Simulation summary

formula; symmetry; case; theory; remark; result
one Ar atom on free-standing monolayer 1H-WSe2 with two Se vacancies, one in each face and as close as they can be; -; at the transition state for passing through; r2SCAN+rVV10; "bonds of the sheet break open; new bonds form within the sheet"; "distance from the sheet's mid-plane 0.93 Å; lateral distance from the defect's centre 0.72 Å; Bader charge of Ar -0.09 e; shortest distance from the guest Ar to the sheet's W 2.64 Å; widening of the opening (mean in-plane move of the nearest atoms away from the guest) 0.84 Å; largest displacement of an atom of the sheet 1.78 Å"
SiO2(101) (α-cristobalite, 4.9 single silanols/nm²); -; "reaction Ta-O-H* + SiCl4 → Ta-O-SiCl3* + HCl (next cycle's ligand exchange; following O-H* + TaCl5 → O-TaCl4* + HCl and then O-TaCl4* + H2O → O-TaCl3(OH)* + HCl and then O-TaCl3(OH)* + H2O → O-TaCl2(OH)2* + HCl and then O-TaCl2(OH)2* + H2O → O-TaCl(OH)3* + HCl and then O-TaCl(OH)3* + H2O → O-Ta(OH)4* + HCl; the grafted Ta is bonded to one O and one OH of the surface), 1.63 nm² supercell"; RPBE//r2SCAN+rVV10; r2SCAN+rVV10 missed its lab check on barriers; "activation barrier (from the adsorbed state) 0.49 eV; transition-state energy (relative to the separated reactants) 1.13 eV; reverse barrier (from an intermediate) 1.09 eV; overall barrier (largest rise from any state to a later one, desorption included) 1.13 eV"
an extra La atom in amorphous MgAl2O4; -; Fermi level at mid-gap; DD-PBE0 on r2SCAN geometries; "not checked against measurements; a learned potential made the glass"; most stable charge state 3 e
Ge(100)-(2×1), with one SH and one H on each dimer, and every SH on the same side of the row; -; band of the symmetric Si-C stretch of CH3 bonded to Si (one mode per cell) at the reacting site after the step S-H* + SiMe3(NMe2) → S-SiMe3* + HNMe2, 1.3 nm² cell; DFT-PBEsol; the product may have lower forms; mean length of the stretching bonds 1.869 Å
ruthenium aluminide; Pm-3m, No. 221; Si substituting for Al at the (112) antiphase boundary, fault vector 1/2[11-1], slid laterally off the ideal configuration; RPBE on r2SCAN geometries; not checked against measurements; "segregation energy (on the site nearest the fault plane, negative if bound) 0.151 eV; segregation energy (on the site near the fault that is lowest in r2SCAN, but not in this method, negative if bound) 0.183 eV"
diamond cubic silicon; -; defect pair of N on a lattice site and Pt on a lattice site, ground-state configuration in each charge state; DFT-HSE06; -; "lowest principal value of the elastic dipole (positive if it expands the crystal) (charge +1, Fermi level at the valence band top) -24.8 eV; middle principal value of the elastic dipole (positive if it expands the crystal) (charge +1, Fermi level at the valence band top) -24.8 eV; highest principal value of the elastic dipole (positive if it expands the crystal) (charge +1, Fermi level at the valence band top) -2.0 eV"
(Li, Ga)-codoped w-ZnO with Li on 16.7% and Ga on 16.7% of cation sites; -; zero pressure, one Zn32Li8Ga8O48 SQS, single-domain state; DFT-PBEsol; the same calculation in r2SCAN+rVV10 missed its lab check; "piezoelectric constant d33 12.7 pm/V; piezoelectric constant d31 -6.0 pm/V; piezoelectric constant d15 -12.9 pm/V; piezoelectric constant d33,f of a clamped film (along c) 7.04 pm/V"
TiO2 (amorphous); -; reaction Ti-O + HBr → Ti-Br + H-O of one molecule with one Ti-O bond, at one 2.08 Å bond selected for low transition-state and product energies, attacked Ti coordinated by 5 O, leaving O by 2 Ti, Ti–O–Ti angle 143°; r2SCAN+rVV10; a learned potential made the glass; calculated gap of the cell at Γ (before the molecule comes) 3.00 eV
gold; Fm-3m, No. 225; Si in solid solution; RPBE on r2SCAN geometries; "the same calculation in r2SCAN missed its lab check on differences between solutes; this route is in doubt"; equilibrium activation energy of diffusion by vacancies, from its most stable site 0.18 eV
amorphous mixed oxide of indium, gallium and zinc in the atomic proportions 1:2:1; -; "Ga atom (bonded to 5 O; 3.50 Å from the defect) at an O vacancy with one H 3.9 Å away (charge -1; as H on metal; the missing O was bonded to 2 Ga and 1 Zn; the metals nearest to the vacant site are Ga at 1.3 Å, Ga at 2.1 Å, In at 2.1 Å, Ga at 3.3 Å and Ga at 3.4 Å)"; HSE06 on r2SCAN geometries; "such values missed their lab check; a learned potential made the glass; metals trap two of the electrons, and in HSE06 such forms are almost never as stable as charge +1"; quadrupole coupling C_Q of ⁷¹Ga 12.9 MHz
single F adatom on uncoated TaC(100); -; -; r2SCAN+rVV10; not checked against measurements; adsorption energy from the free atom (negative if bound) -5.452 eV
amorphous In-Ga-Zn oxide (In:Ga:Zn = 10:1:1); -; "O atom (of a hydroxyl; neighbours In at 2.14 Å (which has 5 O), In at 2.20 Å (6 O); H at 0.977 Å; 0.98 Å from the defect) at interstitial H (charge +1; as a hydroxyl; nearest metals In at 2.6 Å, Ga at 2.7 Å, In at 2.7 Å, In at 3.3 Å and In at 3.4 Å), 1 eV broadening, energy scale calibrated to ZnO's measured peak"; r2SCAN with half a core hole; "such values missed their lab check; a learned potential made the glass; includes a lasting rearrangement of the glass"; "onset of the O K-edge absorption (where the cross-section reaches 0.25 Mb) 532.88 eV; centroid of the O K-edge absorption (over 528 to 548 eV) 539.62 eV; peak energy of the O K-edge absorption (1st of 3 peaks) 537.1 eV; peak energy of the O K-edge absorption (2nd of 3 peaks) 539.3 eV; peak energy of the O K-edge absorption (3rd of 3 peaks) 545.4 eV"
Zr(NEtMe)4 adsorbed on a free monolayer of WS2; -; molecularly adsorbed at 0.72 per nm²; r2SCAN+rVV10; -; "shortest nonbonded distance from adsorbate H to surface S 2.79 Å; largest change in Zr-N bond length on adsorption 0.017 Å; largest change in C-H bond length on adsorption 0.010 Å"
Ni on Mo's site beside a vacancy of S in free-standing monolayer 2H-MoS2; -; -; r2SCAN+rVV10; not checked against measurements; binding energy (positive if they attract) (between neutral defects) 2.05 eV
gaseous ZnMe(NMe2); -; name: (dimethylamido)(methyl)zinc; binary-encounter-Bethe (BEB) theory on Hartree-Fock orbitals with an ωB97M-V threshold; this method missed its lab check; peak total electron-impact ionization cross section 13.9 Å²
dissociation of adsorbed HI into adsorbed H and I on Si-terminated Mo5Si3(110); -; -; rev-vdW-DF2; this method missed its lab check; "activation barrier from the adsorbed reactant 0.07 eV; energy of the transition state relative to the gas-phase reactant -0.44 eV"
reaction Al(N(CH3)2)2(Me-amd)* → Al(N(CH3)2)(Me-amd)* + N(CH3)2* on Al/Cu-terminated θ-CuAl2(101); -; Me-amd: N,N'-dimethylacetamidinate; rev-vdW-DF2; -; "Al-N distance in the transition state (breaking bond) 2.92 Å; magnitude of the transition state's imaginary frequency (rigid slab) 124 cm-1; net Bader charge on the adsorbate in the transition state -0.40 e; zero-point correction to the forward barrier -0.12 eV"
ordered AlSb0.5As0.5; P-4m2, No. 115; interstitial Cr atom, ordered alloy; DFT-HSE06; -; "distance from the Cr atom to its nearest neighbour, Al (charge +2) 2.78 Å; distance from the Cr atom to its nearest neighbour, Al (charge +1) 2.74 Å"
CH3CH2OH adsorbate on Ru(0001) with an existing adlayer of 1.9 C5H4Me per nm²; -; surface cell area 1.59 nm²; RPBE//rev-vdW-DF2; the same calculation in rev-vdW-DF2 missed its lab check on clean surfaces; adsorption energy (negative if bound) 0.20 eV
wurtzite zinc oxide; P63mc, No. 186; Pb atom occupying a Zn lattice site, charge +1, spin 1/2, about C3v symmetry, nucleus: Zn with 4 O at 1.97 to 1.98 Å, 5.24 Å from the atom with the most spin; PBEsol on HSE06 geometries; the isotropic part lacks core polarization; "isotropic ⁶⁷Zn hyperfine coupling a -0.63 MHz; axial ⁶⁷Zn hyperfine coupling b (A∥ = a + 2b) 0.06 MHz"
β-Si3N4(0001) with 6.0 NH2 and 6.0 NH per nm²; -; "C atom (in a molecule with no bond to the surface; bonded to 3 H and N; one of 6 alike) of intact adsorbed HfCp(NMe2)3, coverage 0.67 per nm²"; r2SCAN ΔSCF on r2SCAN+rVV10 geometries; not checked against measurements; "core-level C 1s binding-energy shift (relative to C bonded to 3 H and N in gaseous HfCp(NMe2)3) -0.58 eV; initial-state part of the C 1s shift (relative to C bonded to 3 H and N in gaseous HfCp(NMe2)3) -0.03 eV; final-state (screening) part of the C 1s shift (relative to C bonded to 3 H and N in gaseous HfCp(NMe2)3) -0.55 eV"
amorphous mixed oxide of indium, gallium and zinc in the atomic proportions 5:1:3; -; metal atom (of those within 4 Å) whose 1s level changes most at interstitial H (charge +1); LAK ΔSCF on r2SCAN geometries; "not checked against measurements; a learned potential made the glass; without the cell's charged background, about 0.2 eV higher per unit of positive charge; some sites aren't minima in HSE06; some sites include a lasting rearrangement of the glass"; "core-level Zn 2p binding-energy shift (relative to its element's mean in the defect-free film, lowest of 8 sites where that is Zn) -0.19 eV; core-level Zn 2p binding-energy shift (relative to its element's mean in the defect-free film, highest of 8 sites where that is Zn) 0.32 eV"
iridium oxide; P42/mnm, No. 136; Ga diffusion via vacancies, substitutional on the Ir site, paired with V_Ir; RPBE on r2SCAN geometries; "not checked against measurements; activation energies built on it missed their lab check"; "migration barrier (in all three dimensions) 4.15 eV; top of the highest hop in which the guest moves (above the lowest guest-vacancy pair) 2.70 eV"
amorphous mixed oxide of indium, gallium and zinc in the atomic proportions 2:1:1; -; "O atom (bonded to 3 In and 1 Ga; 2.63 Å from the defect) at an O vacancy holding one H (charge +1; as H on metal; the missing O was bonded to 3 In and 1 Zn; nearest metals In at 2.0 Å, Zn at 2.0 Å, In at 2.3 Å, In at 2.4 Å and Ga at 3.2 Å)"; DFT-r2SCAN; "such values missed their lab check; a learned potential made the glass"; "quadrupole coupling C_Q of ¹⁷O -2.48 MHz; field-gradient asymmetry η 0.78"